First-principles data

hexagonal graphite (C), ultrathin sheet, 1-layer / r2SCAN+rVV10 / cleavage energy: 0.36 J/m2
ThCu2 (space group P6/mmm, No. 191), neutral Th monovacancy, 36-atom supercell / r²SCAN / density of states within about 0.4 eV of the Fermi level: 0.671 states/eV per atom
InBi (space group P4/nmm, No. 129), Sn replacing Bi, 12.5% Sn-doped / revPBE / density of states within about 0.4 eV of the Fermi level: 0.380 states/eV per atom
HfO2, (001) film, about 8 Å thick / HSE06@PBE / theoretical smallest direct gap: 4.803 eV
SnSTe (space group P3m1, No. 156), Ga replacing Sn (site 2 of 4), 8.33% Ga-doped / r2SCAN+D3(BJ) / density of states within about 0.4 eV of the Fermi level: 0.258 states/eV per atom
CrMnAs2(010) surface (space group Pmc21, No. 26), slab thickness = 12.2 Å / PBEsol (remark: doubtful) / largest spin moment on one atom: 2.547 μB
NbPS (space group Immm, No. 71) / r²SCAN / density of states within about 0.4 eV of the Fermi level: 0.490 states/eV per atom
ordered Ga0.5Sc0.5N (space group R3m, No. 160) / LDA / theoretical smallest direct gap: 2.424 eV
W2TiVO8 (space group Immm, No. 71), neutral vanadium-on-W antisite, 36-atom supercell / PBE (remark: not the ground state) / density of states within about 0.4 eV of the Fermi level: 0.392 states/eV per atom / spin polarisation near the Fermi level: 39.13 % / net spin moment of the cell: 9.193 μB / largest spin moment on one atom: 1.503 μB
TiBr2Cl2 (space group P2) / PBE+D3(BJ) / mean distance from Cl to its nearest neighbour: 2.282 Å / mean distance from Br to its nearest neighbour: 2.427 Å
ordered ZnSe0.2Te0.8(100) surface (space group I-4, No. 82), slab thickness = 18.9 Å / HSE06@PBE / ionization energy: 5.75 eV
antiperovskite Y3TlC (space group Pm-3m), neutral C vacancy, 40-atom cell, from the pure elements / TPSS (remark: doubtful: it includes the strain energy of another functional's geometry) / defect formation energy: 1.73 eV
KRbWCl6 (space group F-43m, No. 216), vanadium replacing W, on 1 of 4 sublattice sites / PBEsol / substitution energy: -2.58 eV
B2 LuAu(110) surface (space group Pm-3m, No. 221), slab thickness = 10.0 Å / r²SCAN / work function: 3.63 eV
Hg2MgZn2S2Te3 (space group Pm) / PBEsol / mean distance from Zn to its 4 nearest neighbours: 2.595 Å / mean distance from Mg to its 4 nearest neighbours: 2.683 Å
ordered Hf0.5Ti0.5Si(010) surface (space group Pmc21, No. 26), slab thickness = 5.1 Å / PBE / density of states within about 0.2 eV of the Fermi level: 1.122 states/eV per atom
Hg3Zn3S5Se (space group P3m1, No. 156), Ga replacing Zn (site 3 of 3), on 1 of 9 sublattice sites / PBEsol / lattice constant a: 3.994 Å / lattice constant c: 19.97 Å / mean distance from the doped site to its 4 nearest neighbours: 2.424 Å / change in volume per atom: 1.086 %
Ta2W2Mo(010) surface (space group Cm, No. 8), slab thickness = 9.0 Å / LDA+SOC / work function: 4.90 eV
Y3TlZnP4 (space group P-43m, No. 215), Mg replacing Tl, on 1 of 4 sublattice sites / PBE / lattice constant a: 6.435 Å / mean distance from the doped site to its 4 nearest neighbours: 2.793 Å / change in volume per atom: -2.439 %
BaLa2HfO6 (space group P21/c, No. 14) / WC / mean electron mass: 0.66 m_e
HfSiO4 (space group F-43m, No. 216) / r²SCAN / theoretical band gap: 5.35 eV; vs measured: HfSiO4 (amorphous): band gap 6.0 eV
CoAg(11-20) surface (space group P-6m2, No. 187), slab thickness = 8.1 Å / LDA / net moment: 0.85 μB/atom
TaZnB4 (space group Pmmm, No. 47), C replacing B (site 2 of 2), 12.5% C-doped / PBEsol / density of states within about 0.4 eV of the Fermi level: 0.200 states/eV per atom
NiAl3 (space group R-3m), (11-20) surface, 8.6 Å film / PBE / work function: 4.17 eV